Computed values

## L21 ScPd<sub>2</sub>Ga
DFT (r2SCAN) results
remark: metallic, and in good metals electrons carry most of the heat
bulk/shear modulus ratio: 4.02
v<sub>l</sub>: 4.70 km/s
transverse elastic wave velocity v<sub>t</sub>: 2.03 km/s
Debye sound velocity v<sub>D</sub>: 2.29 km/s
Debye temperature θ<sub>D</sub>: 272 K
glass limit of κ<sub>lat</sub>: 0.77 W/m-K

## monoclinic CaEu(OH)<sub>2</sub>I<sub>2</sub> [Cm]
DFT (r2SCAN) results
E<sub>form</sub>: -1.99 eV atom⁻¹

## tetragonal RbKAl<sub>2</sub>Si<sub>2</sub> [P4mm]
DFT (r2SCAN) results
E<sub>form</sub>: -0.13 eV atom⁻¹

## orthorhombic Na<sub>4</sub>Mn<sub>2</sub>O<sub>5</sub> [Fddd]
r2SCAN+U results
hull distance: 0.0 meV atom⁻¹
mass per unit volume: 3.56 g cm⁻³

## Al2VBr8 [C2/m]
r2SCAN+U+rVV10 results
E<sub>form</sub>: -1.23 eV atom⁻¹

## rhombohedral Cs<sub>2</sub>U<sub>3</sub>PuO<sub>12</sub> [R-3m]
r2SCAN shifted to the HSE06 gap results
optical absorption edge at 1 μm⁻¹ (direct transitions only): 3.25 eV
computed energy difference ΔE (absorption onset minus band gap): 0.04 eV
optical absorption edge at 10 μm⁻¹ (direct transitions only): 4.76 eV
direct contribution to the absorption coefficient at 589 nm: 0.00 per μm
maximum theoretical PV efficiency for a 0.5-micrometer-thick absorber (direct absorption only): 1.6 %

## monoclinic LiBa<sub>3</sub>TcO<sub>6</sub> [C2/c]
DFT (r2SCAN) results
effective mass of electrons at an angle of 5° to [10−1]: 3.1 m_e
effective mass of electrons at an angle of 14° to [101]: 4.7 m_e
electron m* (∥ b): 10 m_e

## monoclinic Li<sub>3</sub>CuNp<sub>2</sub>S<sub>6</sub> [C2/m]
hybrid DFT (HSE06) results
computed E<sub>g</sub>: 1.64 eV

## orthorhombic Na<sub>3</sub>AlAs<sub>2</sub> [Ibam]
DFT (r2SCAN) results
electron mass parallel to the c-axis: 0.16 m_e
m<sub>e</sub>* along a: 0.18 m_e
electron m* (∥ b): 0.25 m_e

## orthorhombic Sr<sub>3</sub>MgCu<sub>3</sub> [Cmcm]
DFT (r2SCAN) results
hyperbolic bandwidth: 0.00 eV
avg. Im ε<sub>inter</sub> for λ from 800 to 2500 nm: 40

## Ac5U2S12 [C2/m]
r2SCAN+rVV10 results
net magnetic moment μ: 0.00 Bohr magnetons per atom

## monoclinic SrZnSn<sub>2</sub> [P2<sub>1</sub>/m]
DFT (r2SCAN) results
avg. Im ε<sub>inter</sub> for λ from 800 to 2500 nm: 18

## tetragonal BaAg<sub>2</sub>O<sub>2</sub> [I4<sub>1</sub>/amd]
DFT (r2SCAN) results
bulk/shear modulus ratio: 3.15
v<sub>l</sub>: 3.70 km/s
transverse elastic wave velocity v<sub>t</sub>: 1.75 km/s
Debye sound velocity v<sub>D</sub>: 1.97 km/s
Debye temperature θ<sub>D</sub>: 222 K
glass limit of κ<sub>lat</sub>: 0.57 W/m-K

## orthorhombic Cr<sub>5</sub>CoIr<sub>6</sub> [Immm]
DFT (r2SCAN) results
Co-site μ<sub>spin</sub> magnitude (incl. SOC): 1.92 μ_B

## Zn2KBr5 [P21/m]
hybrid DFT (HSE06) results
computed E<sub>g</sub>: 4.37 eV

## LaTeO4Cl [C2/m]
DFT (r2SCAN) results
m<sub>h</sub>* along c: 0.74 m_e

## orthorhombic CuInSb<sub>2</sub>S<sub>5</sub> [Cmc2<sub>1</sub>]
DFT (r2SCAN) results
electron DOS effective mass: 0.34 m_e
electron effective density of states (Nc) at 300 K: 5.1e+18 per cm³
energy separation to the next conduction band: 0.33 eV
m<sub>h</sub>*: 1.1 m_e
hole DOS effective mass: 2.0 m_e
300 K effective density of valence-band states N<sub>V</sub>: 6.9e+19 per cm³

## monoclinic La<sub>4</sub>RhIrSe<sub>2</sub> [P2/m]
r2SCAN+rVV10 results
total DOS at the Fermi energy calculated with SOC: 0.64 per eV per atom

## tetragonal KRu<sub>2</sub>P<sub>2</sub> [I4/mmm]
DFT (r2SCAN) results
K-site V<sub>zz</sub>: -1.66 ×10²¹ V/m²
η<sub>Q</sub>(K): 0.00
size of the K NMR quadrupolar coupling C<sub>Q</sub>: 2.42 MHz
highest ν<sub>NQR</sub>(K): 1.21 MHz
Ru-site V<sub>zz</sub>: 7.47 ×10²¹ V/m²
η<sub>Q</sub>(Ru): 0.00

## monoclinic KBiCuCl<sub>6</sub> [C2]
r2SCAN+U+rVV10 results
mean net atomic charge of K from Bader analysis: 0.88 e
mean net atomic charge of Bi from Bader analysis: 1.76 e
mean net atomic charge of Cu from Bader analysis: 1.05 e
mean net atomic charge of Cl from Bader analysis: -0.61 e

## orthorhombic MnNp<sub>3</sub>N<sub>6</sub> [Cmc2<sub>1</sub>]
hybrid DFT (HSE06) results
computed minimum vertical gap between the valence and conduction bands: 0.52 eV

## columbite-type nickel(II) metavanadate
r2SCAN+U results
bulk modulus B<sub>0</sub>: 168 GPa

## monoclinic La<sub>2</sub>Ru<sub>2</sub>Ge<sub>2</sub>C [C2/m]
DFT (r2SCAN) results
imaginary part of the dielectric constant due to interband transitions at 3 eV: 14
imaginary part of the dielectric constant due to interband transitions at 5 eV: 8.3

## monoclinic CaGa<sub>2</sub>VO<sub>6</sub> [C2/c]
r2SCAN+U results
hull distance: 89 meV atom⁻¹
mass per unit volume: 4.16 g cm⁻³